Calculated properties

At the PBEsol level, the As2FePdSe2 (100) surface (space group P2_1) (17.5 Å film) (remark: doubtful) shows a mean nearest-neighbor separation of 2.333 angstrom, a distance between the top and bottom atomic planes of the slab of 15.95 angstrom and a shortest interatomic distance of 2.240 angstrom.
According to MACE-MPA-0 (machine-learned potential), a neutral germanium antisite on the tin site in ordered Ge0.5Sn0.5O2 (space group Cmmm) (24-atom cell, from the pure elements) has a defect formation enthalpy ΔH_f of 0.25 eV.
According to r²SCAN, a neutral Al-on-Ga antisite (site 2 of 2) in Ga4AlSb5 (space group Cm) (30-atom cell) has an average nearest-neighbor outward relaxation at the defect site of 0.012 angstrom and a largest displacement magnitude among host-lattice atoms of 0.014 angstrom.
According to PBE, the Al3As4Ga2Sb (11-20) surface (space group R3m) (4.1 Å film) has a surface energy σ of 0.46 J m-2.
According to PBE+rVV10L, a silver substitutional on palladium in Ni3Pd (space group P4/mmm) (25% Ag) (remark: doubtful: the average over energy may be far from the value at the Fermi level itself, and can even change the other way) has a DOS spin polarization near E_F of -63.82 %.
According to PBEsol, the ordered AlP0.5As0.5 (010) surface (space group Cm) (6.0 Å film) (remark: doubtful: it includes the strain energy of another functional's geometry) has a surface energy σ of 0.95 J m-2.
At the LDA level, Cs2Pt3Se4 (space group Fmmm) shows a formation energy per atom of -0.70 eV atom⁻¹.
At the r²SCAN level, Be2GaTi3 (space group P-3m1) shows a mean density of states in a window of roughly ±0.2 eV centred on E_F of 0.685 states/eV per atom.
At the PBEsol level, the CuGaS2 (11-20) surface (space group P3m1) (7.5 Å film) shows a distance between the top and bottom atomic planes of the slab of 6.437 angstrom.
According to LDA, a nanosheet of CeI2LaTe (space group R3m) (1 layer) has a magnetization M of 0.23 Bohr magnetons per atom.
According to SevenNet-0 (machine-learned potential), the ordered Sn0.5Si0.5O2 (001) surface (space group P-42_1m) (11.9 Å film) has a surface energy σ of 2.04 J m-2.
According to PBEsol, the PbSn (110) surface (space group Pmma) (11.8 Å film) has a surface energy σ of 0.07 J m-2.